HfCl$_4$ adsorbed on clean Si(100)-(2×2), primitive cell, buckled dimers, coverage 0.85 per nm², intact by r2SCAN+rVV10 (remark: at best metastable, as a reacted form is lower in r2SCAN+rVV10) => d$_{min}$(Hf_ads-Si_surf) 2.99 Å, d$_{min}$(Cl_ads-Si_surf) 2.28 Å, largest Hf-Cl bond length change upon adsorption 0.239 Å